- cubic LuMn₆Se₈ (Fm3̄m), +1% uniaxial strain along [111]: GGA-PBEsol (remark: not the ground state) net magnetization 1.7 μB/atom
- ZrCrRh2 (Pmmm): PBEsol+SOC net magnetization 0.0 μB/atom